Calculations on ordered Cd$_{0.5}$Hg$_{0.5}$S (Cm, #8) with HSE06 yield a density of 6.086 g/cm³, a mean distance to the nearest neighbour of 2.552 Å, a lattice constant a of 13.85 Å, a lattice constant b of 4.179 Å, a lattice constant c of 7.221 Å and a β of the conventional cell of 100.1 °.
Calculations on HfSe (P63/mmc) with PBEsol yield a volume of 19 Å³/atom.